Calculated properties

With r²SCAN, we obtain for cubic magnesium mercury germanide (Mg2HgGe) (Fm-3m) a total DOS at the Fermi energy calculated with SOC of 0.23 per eV per atom.
Calculations on monoclinic francium sodium copper chloride (Fr2NaCu2Cl6) (C2/m) with r²SCAN+rVV10 yield a total DOS at the Fermi energy calculated with SOC of 0.59 per eV per atom.
Calculations on rhombohedral TlCr(PO4)2 (R-3) with r²SCAN+U yield a total DOS at the Fermi energy calculated with SOC of 0.30 per eV per atom.
Calculations on orthorhombic Y2ScRhPd2Sn3 (Amm2) with r²SCAN yield a total DOS at the Fermi energy calculated with SOC of 0.37 per eV per atom.
Calculations on orthorhombic Hf-Ru-Ir compound Hf2RuIr (Cmcm) with r²SCAN yield a total DOS at the Fermi energy calculated with SOC of 0.47 per eV per atom and an E_coh with spin-orbit coupling of 7.05 eV/atom.
Calculations on Au2RuBr6 (C2/c) with r²SCAN+rVV10 yield a total DOS at the Fermi energy calculated with SOC of 0.25 per eV per atom.
Calculations on D022 HfAl3 (I4/mmm) with r²SCAN yield a total DOS at the Fermi energy calculated with SOC of 0.29 per eV per atom and an E_coh with spin-orbit coupling of 4.63 eV/atom.
Calculations on Mg2FePt5 (Pbam) with r²SCAN yield a total DOS at the Fermi energy calculated with SOC of 0.52 per eV per atom and an E_coh with spin-orbit coupling of 4.81 eV/atom.
With r²SCAN, we obtain for Ca2Ir3CuSn4 (P-4m2) a total DOS at the Fermi energy calculated with SOC of 0.54 per eV per atom.
With r²SCAN, we obtain for rhombohedral Cu-Au-Al-Sn compound Cu2Au4AlSn (R-3m) a total DOS at the Fermi energy calculated with SOC of 0.26 per eV per atom.
With r²SCAN+rVV10, we obtain for orthorhombic yttrium bismuth selenide (Y3Bi2Se) (Immm) a total DOS at the Fermi energy calculated with SOC of 0.33 per eV per atom.
With r²SCAN, we obtain for monoclinic Hf-Cu-Ga compound Hf3CuGa3 (C2/m) a total DOS at the Fermi energy calculated with SOC of 0.62 per eV per atom.
Calculations on tetragonal Rh-Au-In compound RhAuIn4 (P4/mmm) with r²SCAN yield a total DOS at the Fermi energy calculated with SOC of 0.42 per eV per atom.
With r²SCAN, we obtain for tetragonal Co-Hf-In compound Co2HfIn (P4/mmm) a total DOS at the Fermi energy calculated with SOC of 0.47 per eV per atom.
Calculations on tetragonal La-Ru-Au compound La5Ru2Au (I4/mcm) with r²SCAN yield a total DOS at the Fermi energy calculated with SOC of 0.69 per eV per atom.
With r²SCAN, we obtain for tetragonal Ag-Au compound AgAu (I41/amd) a total DOS at the Fermi energy calculated with SOC of 0.26 per eV per atom.
Calculations on tetragonal europium actinium sulfide (EuAcS2) (P4/mmm) with r²SCAN+rVV10 yield a total DOS at the Fermi energy calculated with SOC of 0.33 per eV per atom.
Calculations on orthorhombic Pt-Au-Zn compound PtAu14Zn (Amm2) with r²SCAN yield a total DOS at the Fermi energy calculated with SOC of 0.22 per eV per atom.
Calculations on Tl2BaNp3O12 (R-3m) with r²SCAN yield a total DOS at the Fermi energy calculated with SOC of 0.54 per eV per atom.
With r²SCAN, we obtain for tetragonal nickel iridium germanide (Ni2IrGe) (P4/mmm) a total DOS at the Fermi energy calculated with SOC of 0.47 per eV per atom.
With r²SCAN, we obtain for Mg2CoIrP2 (Ibam) a total DOS at the Fermi energy calculated with SOC of 0.34 per eV per atom and an E_coh with spin-orbit coupling of 4.09 eV/atom.
Calculations on tetragonal Rb-Mg-Tl compound RbMg4Tl5 (P4/mmm) with r²SCAN yield a total DOS at the Fermi energy calculated with SOC of 0.34 per eV per atom.
With r²SCAN, we obtain for hexagonal Hf-Cr-Ir compound Hf2Cr3Ir (P63/mmc) a total DOS at the Fermi energy calculated with SOC of 0.70 per eV per atom and an E_coh with spin-orbit coupling of 5.13 eV/atom.
With r²SCAN+rVV10, we obtain for tetragonal Ba4SbAs2 (I-42d) a total DOS at the Fermi energy calculated with SOC of 0.96 per eV per atom.
With r²SCAN, we obtain for tetragonal gold tin arsenide (AuSn5As4) (I4/mmm) a total DOS at the Fermi energy calculated with SOC of 0.41 per eV per atom.
With r²SCAN, we obtain for orthorhombic La-Ag-Au compound La3Ag4Au4 (Immm) a total DOS at the Fermi energy calculated with SOC of 0.52 per eV per atom.
Calculations on orthorhombic La2GeBi (Cmcm) with r²SCAN+rVV10 yield a total DOS at the Fermi energy calculated with SOC of 0.53 per eV per atom.
Calculations on tetragonal lanthanum platinum tin antimonide (La2Pt4SnSb3) (P-4m2) with r²SCAN yield a total DOS at the Fermi energy calculated with SOC of 0.43 per eV per atom.
Calculations on trigonal Mg-Rh-Pt compound Mg6Rh2Pt (P-3m1) with r²SCAN yield a total DOS at the Fermi energy calculated with SOC of 0.23 per eV per atom and an E_coh with spin-orbit coupling of 3.35 eV/atom.
With r²SCAN, we obtain for La2Ir2Al3 (C2/m) a total DOS at the Fermi energy calculated with SOC of 0.51 per eV per atom and an E_coh with spin-orbit coupling of 5.32 eV/atom.
With r²SCAN, we obtain for Hf5Mn4In (P4/mmm) a total DOS at the Fermi energy calculated with SOC of 0.65 per eV per atom.
With r²SCAN, we obtain for monoclinic calcium plutonium molybdenum nitride (Ca3Pu2MoN6) (C2/m) a total DOS at the Fermi energy calculated with SOC of 0.48 per eV per atom.